Within r2SCAN+rVV10, CsTa3Te3 (space group P21/m) is found to have an energy relative to the most stable decomposition products of 10 meV/atom and a DOS at EF of 0.51 per eV per atom.
K2NaB3O6 (space group C2/c) was studied in r²SCAN, where its energy relative to the most stable decomposition products equals 12 meV/atom.
Within r²SCAN, trigonal B6 Li4 O12 Ti11 (space group P321, #150) is found to have an energy relative to the most stable decomposition products of 4 meV/atom and a DOS at EF of 0.16 per eV per atom.
orthorhombic Bi2 Pb1 Ra2 (space group Immm, #71) was studied in r2SCAN+rVV10, where its energy relative to the most stable decomposition products equals 2 meV/atom and its DOS at EF equals 0.41 per eV per atom.